| Compound | Theory | Remark | Result |
|---|---|---|---|
| WB (001) (I4_1/amd)/Nb2C (100) (Pnma) interface | r²SCAN+rVV10 | - | ideal work of separation 4.42 J/m^2; smallest cross-interface atomic separation 2.13 Å; Φ(WB) − Φ(Nb2C) 1.17 eV |
| Pm-3m NdHg(110) on P63mc ZnO(11-20) | r²SCAN+rVV10 | this method failed a lab check: work of separation | ideal work of separation 1.93 J/m^2 |